[r²SCAN] Ga2AgSc8 (C2/m, monoclinic): electronic density of states near the Fermi level (within about 0.4 eV) = 1.119 states/eV per atom, G_VRH = 25.54 GPa, Hill-averaged Young's modulus = 67.95 GPa, νH = 0.330, longitudinal wave velocity of the polycrystalline aggregate = 4.926 km/s, transverse wave speed cT in a polycrystalline solid = 2.479 km/s